Computed values

Q: What does PBE surface energies in the Wulff construction give for ZrC (B1) for C richness = 0.26?
A: The share of the leading facets is 70.5 %.